First-principles data

formula  space group  case  method  result
tetragonal MgNbCo$_{2}$ intermetallic  P4/mmm  -  r²SCAN  density of states within about 0.2 eV of the Fermi energy 0.548 states/eV per atom; spin polarization near E$_{F}$ 27.63 %; largest local spin magnetic moment μ$_{spin}$ 1.105 μ_B
tetragonal MgIrGa intermetallic  I4mm  biaxially strained by +2% in the (001) plane  r²SCAN  density of states within about 0.2 eV of the Fermi energy 0.437 states/eV per atom; ⟨v$_{F}$⟩ 3.508 10⁵ m/s; elastic strain energy 8.246 meV per atom; average of the two in-plane principal stresses (tension taken as positive) 3.955 GPa